Simulation summary

VPt2Se6 (space group P-31m) by rVV10 => density of states within about 0.4 eV of the Fermi level 0.537 states/eV per atom, spin polarisation near the Fermi level 60.44 %, largest spin moment on one atom 1.450 μB
Hf4AlP (space group P4/mcc) by DFT (PBEsol) => density of states within about 0.4 eV of the Fermi level 0.615 states/eV per atom
BaIr (space group R-3m) by DFT (PBEsol) => density of states within about 0.4 eV of the Fermi level 1.106 states/eV per atom, largest spin moment on one atom 0.122 μB
CeRu2P2 (space group I4/mmm), neutral Ru vacancy, 25-atom cell by DFT (r2SCAN) => density of states within about 0.4 eV of the Fermi level 1.038 states/eV per atom
monoclinic NbTi₅O₁₂ (space group C2/m, monoclinic), neutral O vacancy defect (site 1 of 5), 36 atoms/cell by DFT (PBEsol) => density of states within about 0.4 eV of the Fermi level 0.472 states/eV per atom
trigonal Au₃Ag₇Al (space group P3, trigonal), neutral Au vacancy defect, 33 atoms/cell by DFT (r2SCAN) => density of states within about 0.4 eV of the Fermi level 0.276 states/eV per atom
monoclinic CaMg₁₁Pd (space group C2/m, monoclinic), neutral Pd vacancy defect, 52 atoms/cell by optB86b-vdW => density of states within about 0.4 eV of the Fermi level 0.493 states/eV per atom
tetragonal TiAu₂Ga (space group P4/mmm, tetragonal) by DFT (LDA) => density of states within about 0.4 eV of the Fermi level 0.796 states/eV per atom, spin polarisation near the Fermi level 0.02 %, largest spin moment on one atom 0.197 μB
monoclinic BaAgF₆ (space group C2/m, monoclinic) by DFT (LDA) => density of states within about 0.4 eV of the Fermi level 0.437 states/eV per atom
hexagonal Sc₃InN₂ (space group P6₃/mmc, hexagonal) by DFT (PBEsol) => density of states within about 0.4 eV of the Fermi level 0.353 states/eV per atom, shear modulus (Hill average) 92.20 GPa, Young's modulus (Hill average) 223.5 GPa, elastic constant C11 273.6 GPa, elastic constant C12 75.60 GPa, elastic constant C13 54.06 GPa
tetragonal Mn₃FeAl₄ (space group P4/mmm, tetragonal), Fe-site Ru, 1 of 4 replaced by DFT (r2SCAN) (remark: doubtful) => density of states within about 0.4 eV of the Fermi level 0.527 states/eV per atom, spin polarisation near the Fermi level -33.75 %, net spin moment of the cell 39.76 μB, largest spin moment on one atom 3.397 μB
HfTe (space group P4/nmm), Bi substituting for Hf, 1 in 16 by HSE06+D3(BJ) (remark: doubtful: it relaxed to a cell whose proportions differ from the given one's by over 8%) => density of states within about 0.4 eV of the Fermi level 0.384 states/eV per atom